Within hybrid DFT (HSE06), N on O's site near the interface of amorphous Al2O3 on amorphous InGaZnO4 (2.6 Å into the amorphous Al2O3 from interface 2, at a site bonded to 2 Al) (remark: one site in one model; a metastable level; not converged with the cell's size; its depth differs with its charge; this method missed its lab check; includes rebonding) is found to have a vertical CTL (+2 → +1) referenced to the VBM of a-InGaZnO4 of 2.93 eV, a Franck-Condon shift in the final state of the +2 → +1 charge transition of 1.61 eV, a vertical CTL (+1 → +2) referenced to the VBM of a-InGaZnO4 of 0.19 eV, a Franck-Condon shift in the final state of the +1 → +2 charge transition of 1.14 eV and a total mass-weighted displacement, +2/+1 of 13.6 amu^½ Å.
Within hybrid DFT (HSE06), interstitial O near the interface of amorphous SiO2 on amorphous InGaZnO4 (model 2) (6.3 Å into the amorphous InGaZnO4 from interface 2, bonded to 1 Ga + 1 In + 1 Zn at charge +2, bonded to 1 Ga + 1 In + 1 Zn at charge -2) (remark: one site in one model; a metastable level; the defect moves or rebonds away from this site; not converged with the cell's size; its depth differs with its charge; this method missed its lab check) is found to have a vertical CTL (-1 → -2) referenced to the VBM of a-InGaZnO4 of 3.08 eV, a Franck-Condon shift in the final state of the -1 → -2 charge transition of 1.71 eV, a vertical CTL (-2 → -1) referenced to the VBM of a-InGaZnO4 of 0.41 eV, a Franck-Condon shift in the final state of the -2 → -1 charge transition of 0.96 eV and a total mass-weighted displacement, -1/-2 of 4.0 amu^½ Å.